At the r2SCAN+rVV10 level, the etch step (*O)2SiF2 + CF2(g) → (*O)SiF2-CF2-*O (CF2 inserting into the Si-O back bond; once the site has reacted with 1 HF) on hydroxylated α-cristobalite SiO2(101) with 4.9 single silanols per nm² (1.63 nm² surface cell) shows a Bader charge of the reacting Si atom at the transition state of 3.35 e, a Bader charge of the reacting O atom at the transition state of -1.44 e and a Bader charge of the reacting C atom at the transition state of 1.15 e.